alpha-tin(II) diphosphate, +3% biaxial strain in the (001) plane by DFT-PBEsol => E(ε) − E(0) 5.208 meV per atom, direction-averaged in-plane stress σip (positive for tension) 2.052 GPa
La2GeSiO7 (space group Cm), on the lattice of In2GeSiO7 by DFT-PBEsol => lowest zone-center optical phonon frequency (negative if imaginary) -48.78 cm⁻¹, one-third of the trace of the high-frequency dielectric tensor 4.000, static refractive index n(0) averaged over directions 2.000
WNb2 (space group P-3m1, No. 164), +0.5% biaxial strain in the (0001) plane by PET-OMAD-S (machine-learned potential) => lowest zone-center optical phonon frequency (negative if imaginary) 125.3 cm⁻¹
magnesium sulphate (MgSO4) (space group Cmcm, No. 63) by LDA+U => calculated direct band gap 5.589 eV